Computed values

1. clean copper (111) surface, reaction MoO2(acac)2 → MoO2(acac)* + acac* (MoO2(acac)2 = bis(acetylacetonato)dioxomolybdenum), 1.48 nm² supercell, gas pressure 10 Pa: transition-state theory on optB88-vdW//r²SCAN+rVV10 (remark: r2SCAN+rVV10 missed its lab check on sticking probabilities; a higher saddle may lie on the way; crowded by its periodic images; the product can fall back, so it assumes a further step that takes 1 s; the saddle may be that of another motion; with estimated vibrations) log10 of the net rate per site in s⁻¹, ignoring competing reactions (150 °C) -7.4, log10 of the net rate per site in s⁻¹, ignoring competing reactions (250 °C) -6.7, log10 of the net rate per site in s⁻¹, ignoring competing reactions (350 °C) -8.1, log10 of the net rate per site in s⁻¹, ignoring competing reactions (450 °C) -9.2
2. a-HfO2 (6.7 OH/nm²), reaction O-H* + HfCp(OMe)3 → O-Hf(C5H5)(OMe)2* + MeOH (HfCp(OMe)3 = (cyclopentadienyl)trimethoxohafnium) at a full inhibitor layer of (dimethylamino)trimethylsilane (bound by SiMe3(NMe2) + H* → SiC3H9* + C2H7N; 2.5 per nm²), less one molecule per cell,, 1.19 nm² supercell, gas pressure 10 Pa: transition-state theory on rev-vdW-DF2//r²SCAN+rVV10 (remark: not checked against measurements; one patch of a glass that a learned potential made; with estimated vibrations) log10 of the net rate per site in s⁻¹, ignoring competing reactions (150 °C) -3.2, log10 of the net rate per site in s⁻¹, ignoring competing reactions (250 °C) -3.2, log10 of the net rate per site in s⁻¹, ignoring competing reactions (350 °C) -3.5
3. bare Ru(10-10), reaction [C5H14NSi]* + Ru(EtCp)2 → EtCp* + [C5H14NSi]Ru(EtCp)* (Ru(EtCp)2 = bis(ethylcyclopentadienyl)ruthenium) at a full inhibitor layer of (dimethylamino)trimethylsilane (bound by SiMe3(NMe2) → SiC5H14N* + ½ H2; 2.2 per nm²), 0.92 nm² cell, gas at 10 Pa: transition-state theory on rev-vdW-DF2//r²SCAN+rVV10 (remark: not checked against measurements; from a constrained structure, not a true saddle; its electronic state is in doubt; r2SCAN+rVV10's magnetism here may be an artefact; the final products' energy is unknown; with estimated vibrations) log10 of the net rate per site in s⁻¹, ignoring competing reactions (150 °C) -44.6, log10 of the net rate per site in s⁻¹, ignoring competing reactions (250 °C) -36.3, log10 of the net rate per site in s⁻¹, ignoring competing reactions (350 °C) -30.5
4. a-SiO2 (4.1 OH/nm²), reaction RuCpEt(CO)2 → Ru(C5H5)Et(CO)* + CO (RuCpEt(CO)2 = dicarbonyl(cyclopentadienyl)(ethyl)ruthenium) at a full inhibitor layer of acetic acid (bound by AcOH + OH* → C2H3O2* + H2O; 3.4 per nm²), 1.45 nm² supercell, gas pressure 10 Pa: transition-state theory on HSE06-D3(BJ)//r²SCAN+rVV10 (remark: not checked against measurements; an unconfirmed saddle; one patch of a glass that a learned potential made; the separated products may be too high; the slab has a lower form; with estimated vibrations) log10 of the net rate per site in s⁻¹, ignoring competing reactions (150 °C) -20.2, log10 of the net rate per site in s⁻¹, ignoring competing reactions (250 °C) -16.5, log10 of the net rate per site in s⁻¹, ignoring competing reactions (350 °C) -14.0
5. clean (100) surface of TiN, reaction [C6H6N]* + TiBr4 → Br* + [C6H6N]TiBr3 at a full inhibitor layer of aniline (bound by aniline → C6H6N* + ½ H2; 4.5 per nm²), 1.78 nm² supercell, gas pressure 10 Pa: transition-state theory on optB88-vdW//r²SCAN+rVV10 (remark: not checked against measurements; other bonds change too; with estimated vibrations) log10 of the net rate per site in s⁻¹, ignoring competing reactions (250 °C) -17.4, log10 of the net rate per site in s⁻¹, ignoring competing reactions (400 °C) -13.8, log10 of the net rate per site in s⁻¹, ignoring competing reactions (550 °C) -11.4
6. amorphous Al2O3 with 7.2 F per nm², reaction Hf(NEtMe)4 → Hf(NEtMe)3* + NEtMe* (Hf(NEtMe)4 = tetrakis(ethylmethylamido)hafnium), 2.22 nm² cell, gas at 10 Pa: transition-state theory on rev-vdW-DF2//r²SCAN+rVV10 (remark: this method missed its lab check on sticking probabilities; includes a rearrangement of the surface; one patch of a glass that a learned potential made; the slab has a lower form) log10 of the net rate per site in s⁻¹, ignoring competing reactions (150 °C) 2.8, log10 of the net rate per site in s⁻¹, ignoring competing reactions (250 °C) 4.0, log10 of the net rate per site in s⁻¹, ignoring competing reactions (350 °C) 4.0, log10 of the net rate per site in s⁻¹, ignoring competing reactions (450 °C) 3.4
7. clean tungsten (110) surface, reaction Mo(C6H6)2 → C12H11Mo* + H* (by C-H scission) at a full inhibitor layer of aniline (bound by aniline → C6H6N* + ½ H2; 2.7 per nm²), less one molecule per cell,, 1.48 nm² supercell, gas pressure 10 Pa: transition-state theory on optB88-vdW//r²SCAN+rVV10 (remark: not checked against measurements; a by-product's leaving isn't counted; a spectator ligand has slipped on or left its metal; a structure isn't fully relaxed; an unconfirmed saddle; other bonds change too; with estimated vibrations) log10 of the net rate per site in s⁻¹, ignoring competing reactions (150 °C) 4.2, log10 of the net rate per site in s⁻¹, ignoring competing reactions (250 °C) 4.2, log10 of the net rate per site in s⁻¹, ignoring competing reactions (350 °C) 4.1
8. clean C54-TiSi2(001), reaction HfCp(OMe)3 → Hf(C5H5)(OMe)2* + OMe* (HfCp(OMe)3 = (cyclopentadienyl)trimethoxohafnium), 1.57 nm² supercell, gas pressure 10 Pa: transition-state theory on optB88-vdW//r²SCAN+rVV10 (remark: r2SCAN+rVV10 missed its lab check on sticking probabilities; other bonds change too; the product can fall back, so it assumes a further step that takes 1 s; the slab has a lower form) log10 of the net rate per site in s⁻¹, ignoring competing reactions (150 °C) 0.3, log10 of the net rate per site in s⁻¹, ignoring competing reactions (250 °C) 0.4, log10 of the net rate per site in s⁻¹, ignoring competing reactions (350 °C) 0.4, log10 of the net rate per site in s⁻¹, ignoring competing reactions (450 °C) 0.5
9. Cl-terminated Si(100)-(2×1), one Cl per surface dimer atom, reaction SnCl4 → SnCl3* + Cl* (opening one of the surface's Si-Si bonds), 1.18 nm² supercell, gas pressure 10 Pa: transition-state theory on r²SCAN+rVV10 (remark: this method missed its lab check on sticking probabilities; an approximate top, which may be no true saddle; its electronic state is in doubt; the product can fall back, so it assumes a further step that takes 1 s; with estimated vibrations) log10 of the net rate per site in s⁻¹, ignoring competing reactions (150 °C) -27.5, log10 of the net rate per site in s⁻¹, ignoring competing reactions (250 °C) -24.7, log10 of the net rate per site in s⁻¹, ignoring competing reactions (350 °C) -22.8, log10 of the net rate per site in s⁻¹, ignoring competing reactions (450 °C) -21.3
10. amorphous Si3N4 with 4.3 NH2 and 4.3 NH per nm², reaction [C7H5O2]* + Hf(NMe2)4 → NMe2* + [C7H5O2]Hf(NMe2)3 (Hf(NMe2)4 = tetrakis(dimethylamido)hafnium) at a full inhibitor layer of benzoic acid (bound by PhCOOH + NH2* → C7H5O2* + NH3; 4.3 per nm²), 1.16 nm² cell, gas at 10 Pa: transition-state theory on optB88-vdW//r²SCAN+rVV10 (remark: not checked against measurements; from a constrained structure, not a true saddle; its edge-sharing tetrahedra may be unusually reactive; one patch of a glass that a learned potential made; the final products' energy is unknown; the slab has a lower form; with estimated vibrations) log10 of the net rate per site in s⁻¹, ignoring competing reactions (150 °C) -114.9, log10 of the net rate per site in s⁻¹, ignoring competing reactions (250 °C) -94.2, log10 of the net rate per site in s⁻¹, ignoring competing reactions (350 °C) -80.1
11. a-TiO2 (4.1 OH/nm²), reaction O-H* + TiCl4 → O-TiCl3* + HCl at a full inhibitor layer of (dimethylamino)trimethylsilane (bound by SiMe3(NMe2) + H* → SiC3H9* + C2H7N; 3.4 per nm²), less one molecule per cell,, 1.46 nm² supercell, gas pressure 10 Pa: transition-state theory on rev-vdW-DF2//r²SCAN+rVV10 (remark: not checked against measurements; one patch of a glass that a learned potential made; with estimated vibrations) log10 of the net rate per site in s⁻¹, ignoring competing reactions (150 °C) -0.2, log10 of the net rate per site in s⁻¹, ignoring competing reactions (250 °C) -0.4, log10 of the net rate per site in s⁻¹, ignoring competing reactions (350 °C) -0.4
12. clean platinum (111) surface, reaction C4H7O* + H2 → butanal + H* at a full inhibitor layer of butanal (bound by butanal → C4H7O* + ½ H2; 5.4 per nm²), 1.67 nm² supercell, gas pressure 10 Pa: transition-state theory on optB88-vdW//r²SCAN+rVV10 (remark: r2SCAN+rVV10 missed its lab check on layers' densities and losses; a barrierless path may exist; a higher saddle may lie on the way; an unconfirmed saddle; the loss may only thin the layer) log10 of the net rate per site in s⁻¹, ignoring competing reactions (150 °C) -5.9, log10 of the net rate per site in s⁻¹, ignoring competing reactions (250 °C) -4.2, log10 of the net rate per site in s⁻¹, ignoring competing reactions (350 °C) -3.1, log10 of the net rate per site in s⁻¹, ignoring competing reactions (450 °C) -2.3
13. clean iridium (111) surface, reaction C4H9S* → C4H9* + S* at a full inhibitor layer of butanethiol (bound by BuSH → C4H9S* + ½ H2; 5.7 per nm²), in-plane cell area 1.59 nm²: transition-state theory on rev-vdW-DF2//r²SCAN+rVV10 (remark: r2SCAN+rVV10 missed its lab check on layers' densities and losses; the loss may only thin the layer; the product can fall back, so it assumes a further step that takes 1 s; the products may lie far above their lowest places; with estimated vibrations) log10 of the net rate per site in s⁻¹, ignoring competing reactions (150 °C) -1.0, log10 of the net rate per site in s⁻¹, ignoring competing reactions (250 °C) -0.9, log10 of the net rate per site in s⁻¹, ignoring competing reactions (350 °C) -0.8, log10 of the net rate per site in s⁻¹, ignoring competing reactions (450 °C) -0.7
14. amorphous WO3 with 4.1 OH per nm² (a model of tungsten's native oxide), reaction O-H* + MoCl5 → O-MoCl4* + HCl at a full inhibitor layer of acetic acid (bound by AcOH + OH* → C2H3O2* + H2O; 3.4 per nm²), 1.46 nm² cell, gas at 10 Pa: transition-state theory on r²SCAN+rVV10 (remark: not checked against measurements; a product has no bond to the surface, and might desorb; a surface atom is drawn up, over an unknown barrier; an unconfirmed saddle; may be too low, as electrons probably enter the slab's coarsely sampled conduction band; one patch of a glass that a learned potential made; with estimated vibrations) log10 of the net rate per site in s⁻¹, ignoring competing reactions (250 °C) -7.0, log10 of the net rate per site in s⁻¹, ignoring competing reactions (400 °C) -5.5, log10 of the net rate per site in s⁻¹, ignoring competing reactions (550 °C) -4.5
15. wurtzite CoO(0001) with 5.7 bridging OH per nm² (a model of native cobalt oxide), reaction Ru(tmm)(CO)3 → C7H5O3Ru* + H* (by C-H scission, and then H2O leaves to the gas; Ru(tmm)(CO)3 = tricarbonyl(trimethylenemethane)ruthenium) at a full inhibitor layer of butylphosphonic acid (bound by BuPO3H2 → PC4H10O3* + H*; 2.8 per nm²), 1.40 nm² supercell, gas pressure 10 Pa: transition-state theory on r²SCAN+rVV10 (remark: not checked against measurements; from a constrained structure, not a true saddle; the highest top is that of the by-product's leaving; with estimated vibrations) log10 of the net rate per site in s⁻¹, ignoring competing reactions (150 °C) -32.7, log10 of the net rate per site in s⁻¹, ignoring competing reactions (250 °C) -26.6, log10 of the net rate per site in s⁻¹, ignoring competing reactions (350 °C) -22.4
16. Mo native oxide, modeled as a-MoO3 with 4.1 OH/nm², reaction [C5H5N]* + Ru(tmm)(CO)3 → [C5H5N]Ru(tmm)(CO)2* + CO (Ru(tmm)(CO)3 = tricarbonyl(trimethylenemethane)ruthenium) at a full inhibitor layer of pyridine (bound by pyridine → C5H4N* + H*; 2.0 per nm²), less one molecule per cell,, 1.46 nm² supercell, gas pressure 10 Pa: transition-state theory on optB88-vdW//r²SCAN+rVV10 (remark: not checked against measurements; a structure isn't fully relaxed; from a constrained structure, not a true saddle; one patch of a glass that a learned potential made; with estimated vibrations) log10 of the net rate per site in s⁻¹, ignoring competing reactions (150 °C) -19.2, log10 of the net rate per site in s⁻¹, ignoring competing reactions (250 °C) -15.6, log10 of the net rate per site in s⁻¹, ignoring competing reactions (350 °C) -13.2
17. clean molybdenum (110) surface, reaction C5H14NSi* → CH2* + C4H12NSi* at a full inhibitor layer of (dimethylamino)trimethylsilane (bound by SiMe3(NMe2) → SiC5H14N* + ½ H2; 2.0 per nm²), in-plane cell area 1.54 nm²: transition-state theory on r²SCAN+rVV10 (remark: this method missed its lab check on layers' densities and losses; faster ways of decomposing weren't searched; the product can fall back, so it assumes a further step that takes 1 s; the products may lie far above their lowest places; with estimated vibrations) log10 of the net rate per site in s⁻¹, ignoring competing reactions (150 °C) 3.9, log10 of the net rate per site in s⁻¹, ignoring competing reactions (250 °C) 3.0, log10 of the net rate per site in s⁻¹, ignoring competing reactions (350 °C) 2.4, log10 of the net rate per site in s⁻¹, ignoring competing reactions (450 °C) 1.9